Simulation summary

| compound | symmetry | method | reflectance (450 nm) [%] | reflectance (550 nm) [%] | reflectance (633 nm) [%] | reflectance (650 nm) [%] |
|---|---|---|---|---|---|---|
| Fe4MnSc | F-43m, cubic | r²SCAN | 54 | 54 | 58 | 57 |
| Re3Nd2Si5 | P4/mnc, tetragonal | r²SCAN | 42 | 43 | 44 | 45 |
| Zn5AuCu6 | Immm, orthorhombic | r²SCAN | 46 | 80 | 93 | 93 |
| Pd2EuP2 | I4/mmm, tetragonal | r²SCAN | 38 | 45 | 44 | 43 |
| Sc2La2As2O | I4/mmm, tetragonal | r²SCAN | 30 | 21 | 42 | 46 |
| Pd2AgAu9 | P4/mmm | r²SCAN | 55 | 57 | 60 | 62 |
| AuAgBa | P-6m2, hexagonal | r²SCAN | 52 | 56 | 56 | 56 |
| ZrTa2Ga2 | P4/mbm | r²SCAN | 45 | 45 | 46 | 46 |